Calculated properties

When MnCd₄SeTe₄ (space group No. 160) is calculated with HSE12s (remark: not the ground state), the maximum local spin moment is 4.737 Bohr magnetons.
We ran DFT (PBEsol) on VMgO₃ (space group No. 63) ((100) plane strained biaxially by +0.8%) and found that its maximum local spin moment is 0.757 Bohr magnetons, its E_strained − E_unstrained is 1.440 meV per atom and its mean in-plane stress σ∥ (positive = tensile) is 2.058 GPa.
When MoCr (space group No. 227) (using the VMo cell parameters) is calculated with HSE06 hybrid DFT, the maximum local spin moment is 0.000 Bohr magnetons.
When NbMoSeTe3 (space group P3m1) (+3% biaxial strain in the (0001) plane) is calculated with N12-SX, the maximum local spin moment is 0.391 Bohr magnetons.